DFT results

At the MACE-MPA-0 (machine-learned potential) level, V2CrFe9 (No. 123) (remark: without LO-TO splitting) shows a highest optical phonon frequency at Γ of 205 cm⁻¹.
At the GGA-PBEsol level, Ti2MnF9 (No. 164) shows a density of electronic states g(E) within roughly 0.4 eV on either side of the Fermi level of 0.430 states/eV per atom, a spin polarization P close to the Fermi level of 72.62 %, a Hill shear modulus of 33.97 GPa, a Young's modulus (Voigt–Reuss–Hill average) of 90.55 GPa, an elastic tensor component C11 of 134.3 GPa and an elastic tensor component C12 of 55.66 GPa.
At the SevenNet-0+D3(BJ) (machine-learned potential) level, WMoSe4 (No. 187) (P-6m2 order with 50% unlike pairs) shows an energy difference ΔE with respect to the P-6m2 arrangement having 0% dissimilar-atom pairs of 1.260 meV/atom.
At the rVV10 level, VNi2S6 (C2/m) (remark: without LO-TO splitting) shows a highest optical phonon frequency at Γ of 333 cm⁻¹.
According to HSE03, PdAgGa2 (No. 123) (remark: doubtful) has an average Fermi velocity of 10.86 10⁵ m/s.
According to r2SCAN+rVV10, MgAsP (No. 21) (+2.25% shear strain between [001] and [010]) has a strong optical absorption onset E_onset at 10 μm⁻¹ of 2.327 eV, a 589 nm reflectivity of 33.99 %, an index of refraction at 589 nm of 3.786, a 589 nm extinction coefficient of 0.193, an index of refraction at 193 nm of 1.569 and a 193 nm extinction coefficient of 2.555.
At the GGA-PBEsol level, a 2D sheet of SbTeCl (remark: doubtful) shows a CBM depth below vacuum of 3.9 eV.
According to LDA, Sr6IrO (No. 162) (on the lattice of Ba6IrO) (remark: doubtful: the average over energy may be far from the value at the Fermi level itself, and can even change the other way) has a density of electronic states g(E) within roughly 0.2 eV on either side of the Fermi level of 0.719 states/eV per atom.
According to HSE, Sr2SnPbO6 (C2/m) has a computed lowest direct band-gap energy E_dir of 2.055 eV.
At the r2SCAN+rVV10 level, MgAg2GeSe4 (No. 1) (remark: doubtful: it includes the strain energy of another functional's geometry) shows a ΔE_f of -0.5 eV/atom.
At the HSE12s level, Co3Si (Pm-3m) (no spin) shows a computed band-gap energy of 0.0 eV. Experimentally, Co3Si (phase not stated) has a band gap of 0 eV (metallic, no gap).
According to AM05, ScAuGa (No. 187) has a ΔE_f of -0.8 eV/atom.